With LAK on r2SCAN geometries, we obtain for an O atom (bonded to 2 In and 1 Ga; 2.74 Å from the defect) at an O vacancy (charge +2; the missing O was bonded to 1 In and 2 Ga; nearest metals Ga at 1.8 Å, Ga at 2.3 Å, In at 2.5 Å, In at 3.1 Å and In at 3.4 Å) in amorphous InGaO_x (In/Ga = 1/1) (remark: such values missed their lab check; a learned potential made the glass) a C_Q (e²qQ/h) of ¹⁷O of 4.56 MHz.